Computed values

formula	case	theory	remark	thermodynamic charge-state transition energy (+3/+1) from the valence band top of In0.5Al0.5As [eV]	trap level (+3/+1) below EC of In0.5Al0.5As [eV]	thermodynamic charge-state transition energy (+2/+1) from the valence band top of In0.5Ga0.5As [eV]	trap level (+2/+1) below EC of In0.5Ga0.5As [eV]	thermodynamic charge-state transition energy (+2/+1) from the valence band top of In0.5Al0.5As [eV]	trap level (+2/+1) below EC of In0.5Al0.5As [eV]
an As vacancy near the interface of pseudomorphic In0.5Al0.5As on In0.5Ga0.5As(001)	0.7 Å into the In0.5Ga0.5As from interface 1, at a site bonded to 1 Al + 1 Ga + 2 In	HSE06	one site in one model; one charge is only metastable; this method missed its lab check	-0.08	1.41	-0.59	1.10	-0.37	1.70